First-principles data

formula, theory, energy barrier for electrons [eV], work of separation (WoS) [J/m²], FLP factor S
Rh/1-layer BeSe/Si(110) heterostructure, PBE, 1.12, 1.50, 0.25